First-principles data

Calculations on B2 FeV with DFT (LDA) (remark: without LO-TO splitting) yield a highest optical phonon frequency at Γ of 196 cm⁻¹.